First-principles data

Formula & Symmetry & Functional & Result \\
\hline
HfN4NbRuTi & P2/m & GGA-PBE & average volume per atom 10.7 Å3/atom \\
cubic SrZrO3 & Pm-3m & DFT-LDA & me* 0.48 m_e \\